* tetragonal Mg₃Pd₄Zn₄ in I4/mmm, tetragonal: r²SCAN E_form -0.51 eV/atom
* Rh6SnSb in Fm-3m: r²SCAN E_form -0.25 eV/atom
* orthorhombic Sr₅CaAs₄ in Immm, orthorhombic: r2SCAN+rVV10 E_form -1.26 eV/atom
* InGaTe3 in P21/c: r2SCAN+rVV10 E_form -0.36 eV/atom